{"formula": "SiMe3(NHSiMe3) adsorbed on amorphous HfO2 with 6.7 OH per nm²", "case": "coverage 0.84 per nm², intact", "xc": "RPBE-D3//r2SCAN+rVV10", "remark": "not checked against measurements; one small patch, and a learned potential made the glass", "adsorption energy, defined as E(adsorbate/surface) − E(surface) − E(free adsorbate) [eV]": -1.19}
{"formula": "dissociation of adsorbed OH into adsorbed H and O on Mo(110)", "xc": "rev-vdW-DF2", "remark": "this method missed its lab check", "E_TS − E_IS, with the adsorbed reactant as initial state [eV]": 0.65}